Computed values

formula  system  method  remark  result
amorphous In-Ga-Zn oxide (In:Ga:Zn = 3:1:2)  Zn atom (bonded to 5 O; 3.74 Å from the defect) at an O vacancy (charge 0; the missing O was bonded to 4 In; nearest metals In at 2.0 Å, In at 2.1 Å, In at 2.2 Å, In at 2.6 Å and Ga at 3.5 Å)  HSE06 on r²SCAN geometries  such values missed their lab check; a learned potential made the glass; includes a lasting rearrangement of the glass  ⁶⁷Zn C_Q 17.6 MHz
a-InZnO (In:Zn = 1:5)  Zn atom (bonded to 4 O; 3.59 Å from the defect) at interstitial H (charge +1; as a hydroxyl; nearest metals Zn at 2.2 Å, Zn at 2.4 Å, Zn at 2.5 Å, Zn at 2.6 Å and Zn at 3.0 Å)  r²SCAN  such values missed their lab check; a learned potential made the glass; includes a lasting rearrangement of the glass  ⁶⁷Zn C_Q -22.4 MHz; electric field gradient asymmetry parameter 0.27